Within ωB97M-V/SMD//B3LYP-D4, the Sn(OH)3-OSn(OH)3 cluster model of SnO2 in the second intermediate state of tin–oxygen bond scission by HF2⁻ in water (4 further explicit waters, etchant at 1 mol/L, a path on which the metal first binds the new group; at this point: with the bond whole and a new group other than water on the metal) is found to have a Wiberg bond index of the Sn–O bond to the leaving group of 0.37, an IAO partial charge of the central Sn of 2.01 e and an IAO charge on the leaving O of -0.86 e.